DFT results

reaction WO2H(g) + e⁻ → W(O)H(g) + O⁻(g) | B2GP-PLYP-D3(BJ)//ωB97X-D3(BJ) (remark: not checked against measurements) | thermochemical threshold at 0 K: 6.20 eV
the gas-phase dissociative electron attachment e⁻ + InCl2(SMe) → InCl2⁻ + SMe | PBE0-D3(BJ)//ωB97X-D3(BJ) (remark: not checked against measurements) | thermochemical threshold at 0 K: -0.50 eV
gas-phase dissociative ionization e⁻ + ZnMe(hfac) → Zn(hfac) + CH3⁺ + 2 e⁻, hfac: hexafluoroacetylacetonato | PBE0-D3(BJ)//ωB97X-D3(BJ) (remark: not checked against measurements) | thermochemical threshold at 0 K: 13.07 eV
the gas-phase dissociative ionization e⁻ + TaCpCl4 → TaCl4⁺ + Cp + 2 e⁻ | B2GP-PLYP-D3(BJ)//ωB97X-D3(BJ) (remark: not checked against measurements) | thermochemical threshold at 0 K: 10.23 eV
gas-phase dissociative electron attachment e⁻ + Ta(O)Me3 → Ta(O)Me2 + CH3⁻ | r2SCAN-D4//ωB97X-D3(BJ) (remark: not checked against measurements) | thermochemical threshold at 0 K: 3.46 eV
dissociative ionization channel Ca(allyl)(g) + e⁻ → Ca(g) + allyl⁺(g) + 2 e⁻ | r2SCAN-D4//ωB97X-D3(BJ) (remark: not checked against measurements) | thermochemical threshold at 0 K: 10.12 eV
MoO2Cl⁺ + OH + 2e⁻ channel in electron ionization of gas-phase MoO2Cl(OH) | B2GP-PLYP-D3(BJ)//ωB97X-D3(BJ) (remark: not checked against measurements) | thermochemical threshold at 0 K: 13.75 eV
gas-phase dissociative electron attachment e⁻ + Al(CH2SiMe3)Cl2 → Al(CH2SiMe3)Cl⁻ + Cl | r2SCAN-D4//ωB97X-D3(BJ) (remark: not checked against measurements) | thermochemical threshold at 0 K: 3.58 eV
gas-phase dissociative ionization e⁻ + MoCl3(PMe3) → MoCl2(PMe3)⁺ + Cl + 2 e⁻ | B2GP-PLYP-D3(BJ)//ωB97X-D3(BJ) (remark: not checked against measurements; a ground state's spin is unsure) | thermochemical threshold at 0 K: 10.44 eV
electron-impact fragmentation of TiH2F gas into a rearranged TiH2⁺ cation and the atomic anion F⁻ | B2GP-PLYP-D3(BJ)//ωB97X-D3(BJ) (remark: not checked against measurements) | thermochemical threshold at 0 K: 9.78 eV
gas-phase dissociative ionization e⁻ + Si(NMe2)(OH) → Si(OH)⁺ + NMe2 + 2 e⁻ | r2SCAN-D4//ωB97X-D3(BJ) (remark: not checked against measurements) | thermochemical threshold at 0 K: 10.59 eV
ion-pair production in the gas phase (e + ScH3 → ScH2⁺ + H⁻ + e) | B2GP-PLYP-D3(BJ)//ωB97X-D3(BJ) (remark: not checked against measurements; a ground state's spin is unsure) | thermochemical threshold at 0 K: 9.17 eV
gas-phase dissociative ionization e⁻ + SiH2(SMe2) → SiH(SMe2) + H⁺ + 2 e⁻ | B2GP-PLYP-D3(BJ)//ωB97X-D3(BJ) (remark: not checked against measurements) | thermochemical threshold at 0 K: 16.74 eV
gas-phase dissociative ionization e⁻ + CoCl2(SMe2) → CoCl(SMe2) + Cl⁺ + 2 e⁻ | PBE0-D3(BJ)//ωB97X-D3(BJ) (remark: not checked against measurements) | thermochemical threshold at 0 K: 16.67 eV
gas-phase dissociative ionization e⁻ + SiMe2Cl → SiMe2⁺ + Cl + 2 e⁻ | ωB97M-V//ωB97X-D3(BJ) (remark: not checked against measurements) | thermochemical threshold at 0 K: 11.44 eV
the gas-phase dissociative ionization e⁻ + TaCl(NH2) → TaCl + NH2⁺ + 2 e⁻ | ωB97M-V//ωB97X-D3(BJ) (remark: not checked against measurements; a ground state's spin is unsure; spin-contaminated) | thermochemical threshold at 0 K: 15.70 eV